DFT results

We ran PBEsol on tetragonal CaZnGa3 (space group I-4m2, tetragonal) and found that its elastic stiffness constant C33 is 147.2 GPa, its elastic stiffness constant C44 is 43.42 GPa, its Voigt-Reuss-Hill Poisson ratio ν_VRH is 0.245, its polycrystalline P-wave velocity is 4.553 km/s, its speed of sound (shear waves, polycrystal) is 2.647 km/s and its elastic Debye temperature θD is 329.2 K.
When YCo (space group P63/mmc) is calculated with PBEsol, the total magnetic moment per atom is 0.27 Bohr magnetons per atom. Measurements on YCo (amorphous) find a saturation moment per atom of 0.3 μB (film, 4.2 K).
When rhombohedral Ag3CuBr8 (space group R-3m, rhombohedral) is calculated with r2SCAN, the cell volume per atom is 25.5 Å³/atom.
We ran PBEsol on monoclinic NiPd5 (space group C2/m, monoclinic) and found that its DOS near EF (about ±0.2 eV) is 1.662 states/eV per atom, its spin polarisation in the vicinity of the Fermi level is -56.84 % and its maximum local spin moment is 1.014 μ_B.
We ran LDA on hexagonal lanthanum oxysulfide (under biaxial strain of +3% in the (0001) plane) and found that its calculated smallest valence-to-conduction band gap at the same k-point is 3.496 eV.
We ran r2SCAN on monoclinic ScHf2VC4 (space group P2/m, monoclinic) (under biaxial strain of -1.5% in the (010) plane) and found that its DOS near EF (about ±0.2 eV) is 0.169 states/eV per atom and its average in-plane stress (tensile positive) is -8.491 GPa.
When monoclinic LaAlTiO5 (space group C2/c, monoclinic) (under biaxial strain of +3% in the (001) plane) is calculated with HSE06+BSE (remark: doubtful), the EB of the lowest-lying direct exciton is 0.927 eV, the EX (lowest bright state) is 4.500 eV and the refractive index n at 589 nm with electron-hole interaction is 2.073.
When monoclinic ScIn2SiTe2 (space group C2/c, monoclinic) (at a pressure of 1 GPa) is calculated with r2SCAN, the unit cell dimension a is 7.231 angstrom, the unit-cell parameter b is 12.83 angstrom, the c is 7.111 angstrom, the crystallographic density Dx is 5.902 g/cm³, the mean nearest-neighbour (NN) spacing is 2.820 angstrom and the mean bond length between the Te site and its 6 nearest neighbours is 3.082 angstrom.